the reaction chain-C6* → CCCC* + C2* on Rh(111), chain-C6: a chain of bare carbon atoms
functional: harmonic transition-state theory on rev-vdW-DF2
remark: this method missed its lab check on barriers
log10 kf(200 °C) in s⁻¹: -4.5
log10 kf(300 °C) in s⁻¹: -1.6
log10 kf(400 °C) in s⁻¹: 0.5
log₁₀(k_−1/s⁻¹), reverse step, per site with θ = 1 for each reacting adsorbate, T = 300 °C: 1.7

the reaction cyclo[CH2CH2CH2CH2CHCH]* → cyclo[CH2CH2CH2CHCHCH]* + H* on Ru(10-11)
functional: harmonic transition-state theory on r2SCAN+rVV10//rev-vdW-DF2
remark: the same calculation in rev-vdW-DF2 missed its lab check on barriers
log10 kf(200 °C) in s⁻¹: 12.1
log10 kf(300 °C) in s⁻¹: 12.3
log10 kf(400 °C) in s⁻¹: 12.3
log₁₀(k_−1/s⁻¹), reverse step, per site with θ = 1 for each reacting adsorbate, T = 300 °C: 5.5
log10 of the probability of reaction per surface impingement from the gas at 300 °C: 0.0

dissociation of adsorbed CH₃CHC(O)CHCHCHCH into adsorbed CH₃CHC(O)CHCHCHC and H on Ir(111)
functional: harmonic transition-state theory on optB88-vdW//rev-vdW-DF2
remark: the same calculation in rev-vdW-DF2 missed its lab check on barriers
log10 kf(200 °C) in s⁻¹: 7.9
log10 kf(300 °C) in s⁻¹: 8.8
log10 kf(400 °C) in s⁻¹: 9.5
log₁₀(k_−1/s⁻¹), reverse step, per site with θ = 1 for each reacting adsorbate, T = 300 °C: 7.7

surface reaction MoO₂Br₂_ads → MoOBr₂_ads + O_ads on Mo(110) with 10.7 × 10¹⁴ cm⁻² of preadsorbed NH, 1.12 nm² cell
functional: harmonic transition-state theory on optB88-vdW//rev-vdW-DF2
remark: the same calculation in rev-vdW-DF2 missed its lab check on clean surfaces' barriers; the layer rearranges into a higher form than its reference, and a lower one may exist; no saddle, and the path may rise further; may be too fast, as any rise to the separated fragments isn't counted
log10 kf(200 °C) in s⁻¹: 6.1
log10 kf(300 °C) in s⁻¹: 7.3
log10 kf(400 °C) in s⁻¹: 8.0
decadic logarithm of the reactive sticking coefficient at 300 °C in the absence of blocking by the layer: 0.0

the reaction H2* → 2 H* on Si/Ti-terminated C54-TiSi2(131) (axes a < b < c)
functional: harmonic transition-state theory on rev-vdW-DF2
remark: this method missed its lab check on barriers
log10 kf(200 °C) in s⁻¹: 8.0
log10 kf(300 °C) in s⁻¹: 8.7
log10 kf(400 °C) in s⁻¹: 9.1
log₁₀(k_−1/s⁻¹), reverse step, per site with θ = 1 for each reacting adsorbate, T = 300 °C: 8.7
log10 of the probability of reaction per surface impingement from the gas at 300 °C: -2.2

Si₂Cl₆* → 2 SiCl₃* on the Si-terminated IrSi(011) surface (b < a < c)
functional: harmonic transition-state theory on rev-vdW-DF2
remark: this method missed its lab check on barriers; only an estimate, as no saddle converged
log10 kf(200 °C) in s⁻¹: 4.4
log10 kf(300 °C) in s⁻¹: 5.8
log10 kf(400 °C) in s⁻¹: 6.8
log₁₀(k_−1/s⁻¹), reverse step, per site with θ = 1 for each reacting adsorbate, T = 300 °C: -16.1
log10 of the probability of reaction per surface impingement from the gas at 300 °C: -6.6

decomposition of adsorbed SiHCl₂ to adsorbed SiHCl and adsorbed Cl on the silicon-terminated (101̄1) face of hexagonal MoSi₂
functional: harmonic transition-state theory on RPBE//rev-vdW-DF2
log10 kf(200 °C) in s⁻¹: 11.4
log10 kf(300 °C) in s⁻¹: 11.5
log10 kf(400 °C) in s⁻¹: 11.6
log₁₀(k_−1/s⁻¹), reverse step, per site with θ = 1 for each reacting adsorbate, T = 300 °C: 7.0

CH₃CHCH₂N(CH₃)CH₃* → CH₃N(CH₃)CH₂CHCH₂* + H* on Ni/Si-terminated NiSi(111)
functional: harmonic transition-state theory on RPBE//rev-vdW-DF2
log10 kf(200 °C) in s⁻¹: -4.3
log10 kf(300 °C) in s⁻¹: -1.3
log10 kf(400 °C) in s⁻¹: 0.9
log₁₀(k_−1/s⁻¹), reverse step, per site with θ = 1 for each reacting adsorbate, T = 300 °C: -0.9

the reaction BH2N(C(CH3)(NCH3))(CH3)* → BHN(C(CH3)(NCH3))(CH3)* + H* on Cu(111)
functional: harmonic transition-state theory on optB88-vdW//rev-vdW-DF2
remark: the same calculation in rev-vdW-DF2 missed its lab check on barriers
log10 kf(200 °C) in s⁻¹: 5.9
log10 kf(300 °C) in s⁻¹: 7.3
log10 kf(400 °C) in s⁻¹: 8.2
log₁₀(k_−1/s⁻¹), reverse step, per site with θ = 1 for each reacting adsorbate, T = 300 °C: 11.0
log10 of the probability of reaction per surface impingement from the gas at 300 °C: -1.7

CH₂CN* → CHCN* + H* on the Si-terminated NiSi₂(111) surface
functional: harmonic transition-state theory on optB88-vdW//rev-vdW-DF2
remark: the same calculation in rev-vdW-DF2 missed its lab check on barriers
log10 kf(200 °C) in s⁻¹: 1.2
log10 kf(300 °C) in s⁻¹: 3.2
log10 kf(400 °C) in s⁻¹: 4.6
log₁₀(k_−1/s⁻¹), reverse step, per site with θ = 1 for each reacting adsorbate, T = 300 °C: 4.9

PF* + * → F* + P* on Al-terminated RuAl(100), with * a surface site
functional: harmonic transition-state theory on optB88-vdW//rev-vdW-DF2
remark: the same calculation in rev-vdW-DF2 missed its lab check on barriers; no saddle, as the path falls straight to the products
log10 kf(200 °C) in s⁻¹: 10.5
log10 kf(300 °C) in s⁻¹: 10.8
log10 kf(400 °C) in s⁻¹: 11.1
log₁₀(k_−1/s⁻¹), reverse step, per site with θ = 1 for each reacting adsorbate, T = 300 °C: -9.0

the reaction CCCHCO* → CHCC* + CO* on Si-terminated CoSi2(111)
functional: harmonic transition-state theory on rev-vdW-DF2
remark: this method missed its lab check on barriers
log10 kf(200 °C) in s⁻¹: 3.0
log10 kf(300 °C) in s⁻¹: 4.9
log10 kf(400 °C) in s⁻¹: 6.2
log₁₀(k_−1/s⁻¹), reverse step, per site with θ = 1 for each reacting adsorbate, T = 300 °C: 2.1

transfer of one chlorine atom from adsorbed CH₃Cl to the Mo/N-terminated β-Mo₂N(001) surface to leave adsorbed CH₃
functional: harmonic transition-state theory on rev-vdW-DF2
remark: this method missed its lab check on barriers
log10 kf(200 °C) in s⁻¹: 9.8
log10 kf(300 °C) in s⁻¹: 10.5
log10 kf(400 °C) in s⁻¹: 11.1
log₁₀(k_−1/s⁻¹), reverse step, per site with θ = 1 for each reacting adsorbate, T = 300 °C: -5.6
log10 of the probability of reaction per surface impingement from the gas at 300 °C: 0.0

reaction Ti(N(CH3)2)2(NH)Cl2* → Ti(N(CH3)2)2(NH)Cl* + Cl* on N/Ti-terminated TiN(100)
functional: harmonic transition-state theory on RPBE//rev-vdW-DF2
log10 kf(200 °C) in s⁻¹: 8.3
log10 kf(300 °C) in s⁻¹: 9.1
log10 kf(400 °C) in s⁻¹: 9.7
log₁₀(k_−1/s⁻¹), reverse step, per site with θ = 1 for each reacting adsorbate, T = 300 °C: 6.4

reaction AlH3(N(CH3)3)* → AlH2(N(CH3)3)* + H* on Al-terminated θ-CuAl2(001) precovered with 2.2 dmap per nm², 1.83 nm² cell, dmap: 1-dimethylamino-2-propoxide
functional: harmonic transition-state theory on RPBE//rev-vdW-DF2
remark: the surface itself rearranges; the saddle has no imaginary mode on a rigid slab; may be too fast, as any rise to the separated fragments isn't counted; the reactant is unbound in this method, so this means little
log10 kf(200 °C) in s⁻¹: 7.3
log10 kf(300 °C) in s⁻¹: 8.3
log10 kf(400 °C) in s⁻¹: 9.0

the reaction CH3CC* → CH3C* + C* on Si-terminated Mo3Si(110)
functional: harmonic transition-state theory on RPBE//rev-vdW-DF2
log10 kf(200 °C) in s⁻¹: -3.0
log10 kf(300 °C) in s⁻¹: -0.1
log10 kf(400 °C) in s⁻¹: 1.9
log₁₀(k_−1/s⁻¹), reverse step, per site with θ = 1 for each reacting adsorbate, T = 300 °C: 7.4